Simulation summary

Compound	Symmetry	Case	Functional	Remark	Result
MnNiSe₃S	Cm, monoclinic	-	rev-vdW-DF2	-	net magnetic moment 0.41 μB per atom
Ta₂Ru intermetallic	I4/mmm, tetragonal	(001)-oriented surface, 19.3 Å film	r²SCAN+SOC	-	surface energy 3.87 J/m²
TaNbMoMn intermetallic	F-43m, cubic	(110)-oriented surface, 8.8 Å film	DFT (r2SCAN)	-	work function 4.57 eV
EuCdSn	P63mc	(10-10) surface, 16.9 Å film	HISS	-	net magnetic moment 2.43 μB per atom
Ru₃Co₂Ni intermetallic	P3m1, trigonal	-	DFT (r2SCAN)	-	bulk modulus 261 GPa
Mg2Cd2SeTe3	Amm2	-	DFT (PBEsol)	-	mean electron effective mass 0.12 electron masses
Rb2SrSnTe4	I-42m	-	PET-OMat-S (machine-learned potential)	-	volume 41.0 Å³ per atom
TaNi9Sb2	P4/mmm	W substituting for Ta, 1 in 4	optB88-vdW	doubtful: it includes the strain energy of another functional's geometry	substitution energy 1.42 eV